First-principles data

orthorhombic Rb₂AgTaS₄ (space group Fddd) by HSE → computed electronic band gap 3.5 eV
rhombohedral Y₄PdZn₂Al (space group R3̄m), (101̄0)-oriented surface, 4.3 Å thick film by HSEsol → computed electronic band gap 0.0 eV
tetragonal Ba₂Rh (space group P4₂/mnm), (001)-oriented surface, 11.4 Å thick film by GGA-PBEsol → computed electronic band gap 0.0 eV
cubic NaSr₂O₆I (space group Fm3̄m) by LDA (VWN) → computed electronic band gap 2.0 eV